compound	space group	system	theory	remark	result
ScZrP₂	R3̄m, #166	tantalum substituting for zirconium, 1 out of 7	r2SCAN	-	lattice constant a 3.718 Å; cell length c 18.40 Å; average distance from the impurity site to the 6 nearest atoms 2.579 Å; relative change in volume per atom -1.210 %
Ag2MoTe4	P-42m	-	r2SCAN+rVV10	-	lattice constant a 6.093 Å; mean nearest-neighbor separation 2.629 Å; mean nearest-neighbour (NN) distance of silver for a coordination number of 6 2.835 Å
HgZn4STe4	I-4	-	r2SCAN	-	lattice constant a 9.558 Å; cell length c 6.048 Å; density 6.038 g cm⁻³; mean nearest-neighbor separation 2.526 Å; mean nearest-neighbour (NN) distance of zinc for a coordination number of 4 2.582 Å
Cu₅Si₂S₇	C2, #5	-	r2SCAN	-	lattice constant a 11.51 Å; b-axis lattice constant 5.278 Å; cell length c 8.126 Å
Ti₂GeN	P6₃/mmc, #194	-	r2SCAN	-	lattice constant a 3.025 Å; cell length c 12.86 Å
La₃NiAlS₇	P6₃, #173	bismuth substituting for nickel, 1 out of 4	r2SCAN	not the ground state	lattice constant a 10.20 Å; cell length c 6.191 Å; average distance from the impurity site to the 6 nearest atoms 2.762 Å; relative change in volume per atom 2.089 %
K4Na2AsBi	P-6m2	Se substituting for As, 1 in 4	r2SCAN	-	lattice constant a 5.553 Å; cell length c 10.89 Å; average distance from the impurity site to the 11 nearest atoms 3.567 Å; relative change in volume per atom 1.409 %
La3IrIn3Sn2	P-62m	Y substituting for La, 16.7% Y	r2SCAN	-	lattice constant a 7.747 Å; cell length c 4.577 Å; average distance from the impurity site to the 11 nearest atoms 3.390 Å; relative change in volume per atom -1.652 %
Na₂ScAgF₆	R3, #146	oxygen substituting for fluorine (4-fold site), 1 out of 24	HSE06	-	lattice constant a 5.766 Å; cell length c 15.30 Å; average distance from the impurity site to the 4 nearest atoms 2.245 Å; relative change in volume per atom -0.399 %
InAl3B2As6	P1	Zn substituting for B (site 1 of 2), 1 in 8	r2SCAN	-	lattice constant a 3.867 Å; b-axis lattice constant 6.705 Å; cell length c 10.45 Å; average distance from the impurity site to the 4 nearest atoms 2.527 Å; relative change in volume per atom 1.109 %
cubic perovskite BaZrO₃	-	niobium substituting for zirconium, 1 out of 8	r2SCAN	-	lattice constant a 4.193 Å; average distance from the impurity site to the 6 nearest atoms 2.045 Å; relative change in volume per atom -0.916 %
ordered Ta₀.₅Nb₀.₅C	P6̄m2, #187	silicon substituting for carbon (next to 3 Nb and 2 Ta), 1 out of 16	r2SCAN	-	lattice constant a 3.734 Å; cell length c 4.471 Å; average distance from the impurity site to the 5 nearest atoms 2.389 Å; relative change in volume per atom 3.079 %